Computed values

Si dangling bond (backed by three C) with B in place of the Si near the interface of SiO2 on the polar faces of 4H-SiC (model 3), 0.7 Å into the 4H-SiC from interface 1, the Si face, (0001), of 4H-SiC against SiO2
functional: HSE06
remark: one site in one model; shallow levels aren't counted
q(E_F = E_VBM), 4H-SiC: 0.00 e
stable charge q for a Fermi energy at the 4H-SiC conduction-band edge: -1 e

interstitial C atom close to the interface between Al2O3 and 4H-SiC(0001), 3.6 Å into the 4H-SiC from interface 2, the C face, (000-1), of 4H-SiC against Al2O3, bonded to 1 C + 3 Si at charge +2, bonded to 1 C + 3 Si at charge -2
functional: TASK
remark: one site in one model; shallow levels aren't counted; includes a wider rearrangement of the stack
q(E_F = E_VBM), 4H-SiC: 2 e
stable charge q for a Fermi energy at the 4H-SiC conduction-band edge: -2 e